Calculated properties

binary-encounter-Bethe (BEB) theory on G0W0 levels//ωB97X-D3(BJ) gives gaseous ZnClBr (name: bromochlorozinc) (remark: not checked against measurements) a total ionisation cross section σ_ion for 100 eV electrons of 9.87 Å², a total ionisation cross section σ_ion for 200 eV electrons of 7.96 Å², a total ionisation cross section σ_ion for 500 eV electrons of 4.90 Å² and a total ionisation cross section σ_ion for 1000 eV electrons of 3.07 Å².
binary-encounter-Bethe (BEB) theory on G0W0 levels//ωB97X-D3(BJ) predicts that gaseous Si(SiMe3)Cl3 (name: trichloro(trimethylsilyl)silane) (remark: not checked against measurements) has a total ionisation cross section σ_ion for 100 eV electrons of 24.8 Å², a total ionisation cross section σ_ion for 200 eV electrons of 19.0 Å², a total ionisation cross section σ_ion for 500 eV electrons of 10.8 Å² and a total ionisation cross section σ_ion for 1000 eV electrons of 6.45 Å².
binary-encounter-Bethe (BEB) theory on G0W0 levels//ωB97X-D3(BJ) predicts that gaseous SiMe2Cl2 (name: dichlorodimethylsilane) (remark: not checked against measurements) has a total ionisation cross section σ_ion for 100 eV electrons of 15.3 Å², a total ionisation cross section σ_ion for 200 eV electrons of 11.8 Å², a total ionisation cross section σ_ion for 500 eV electrons of 6.74 Å² and a total ionisation cross section σ_ion for 1000 eV electrons of 4.03 Å².
binary-encounter-Bethe (BEB) theory on G0W0 levels//ωB97X-D3(BJ) gives gaseous AlH2(CF3) (name: dihydrido(trifluoromethyl)aluminium) (remark: not checked against measurements) a total ionisation cross section σ_ion for 100 eV electrons of 8.52 Å², a total ionisation cross section σ_ion for 200 eV electrons of 7.36 Å², a total ionisation cross section σ_ion for 500 eV electrons of 4.66 Å² and a total ionisation cross section σ_ion for 1000 eV electrons of 2.92 Å².
binary-encounter-Bethe (BEB) theory on G0W0 levels//ωB97X-D3(BJ) gives gaseous WF5(NiPr2) (name: (diisopropylamido)pentafluorotungsten) (remark: not checked against measurements) a total ionisation cross section σ_ion for 100 eV electrons of 28.0 Å², a total ionisation cross section σ_ion for 200 eV electrons of 23.8 Å², a total ionisation cross section σ_ion for 500 eV electrons of 14.8 Å² and a total ionisation cross section σ_ion for 1000 eV electrons of 9.18 Å².
binary-encounter-Bethe (BEB) theory on G0W0 levels//ωB97X-D3(BJ) gives gaseous TeO2Br (name: bromodioxotellurium) (remark: not checked against measurements) a total ionisation cross section σ_ion for 100 eV electrons of 11.0 Å², a total ionisation cross section σ_ion for 200 eV electrons of 8.79 Å², a total ionisation cross section σ_ion for 500 eV electrons of 5.19 Å² and a total ionisation cross section σ_ion for 1000 eV electrons of 3.15 Å².
binary-encounter-Bethe (BEB) theory on G0W0 levels//ωB97X-D3(BJ) predicts that gaseous ZnCl(O2CH) (name: chloro(formato)zinc) (remark: not checked against measurements) has a total ionisation cross section σ_ion for 100 eV electrons of 10.6 Å², a total ionisation cross section σ_ion for 200 eV electrons of 9.27 Å², a total ionisation cross section σ_ion for 500 eV electrons of 6.03 Å² and a total ionisation cross section σ_ion for 1000 eV electrons of 3.85 Å².
binary-encounter-Bethe (BEB) theory on G0W0 levels//ωB97X-D3(BJ) gives gaseous Si(OMe)3(OEt) (name: ethoxytrimethoxysilane) (remark: not checked against measurements) a total ionisation cross section σ_ion for 100 eV electrons of 24.1 Å², a total ionisation cross section σ_ion for 200 eV electrons of 19.7 Å², a total ionisation cross section σ_ion for 500 eV electrons of 11.8 Å² and a total ionisation cross section σ_ion for 1000 eV electrons of 7.24 Å².